DFT results

| Formula | Space group | Case | Functional | Remark | Formation enthalpy [eV] |
|---|---|---|---|---|---|
| Cd4SSe3 | Amm2 | neutral Se interstitial, 32-atom cell, from the pure elements | r2SCAN | - | 1.49 |
| Sr4HfCoO8 | Cmmm | neutral O vacancy (next to 1 Co), 28-atom cell, from the pure elements | r2SCAN+rVV10 | doubtful: it includes the strain energy of another functional's geometry | 3.81 |
| Y$_{2}$LiNaF$_{8}$ | Cmcm | neutral vacancy on the F sublattice (next to 2 Y), 24-atom cell, μ$_{i}$ = μ$_{i}$(pure element) | SevenNet-0 (machine-learned potential) | - | 6.28 |
| Cd4Sn5GeO16 | P-1 | neutral Cd vacancy (site 2 of 2), 26-atom cell, from the pure elements | SevenNet-l3i5 (machine-learned potential) | - | 4.51 |
| GaZr$_{3}$C$_{2}$ | P6$_{3}$/mmc | neutral antisite Zr on the Ga sublattice, 36-atom cell, μ$_{i}$ = μ$_{i}$(pure element) | PBEsol | - | 1.59 |
| Sc$_{4}$SiTe$_{3}$ | P2/c | neutral antisite Sc on the Te sublattice (site 2 of 3), 32-atom cell, μ$_{i}$ = μ$_{i}$(pure element) | PBEsol | - | 4.40 |
| CuRu$_{2}$Ti$_{3}$ | P4/mmm | neutral antisite Cu on the Ti sublattice (next to 8 Ru), 24-atom cell, μ$_{i}$ = μ$_{i}$(pure element) | PBEsol | - | 1.97 |
| LaY2InO | P4/mmm | neutral O vacancy, 30-atom cell, from the pure elements | r2SCAN | - | 6.72 |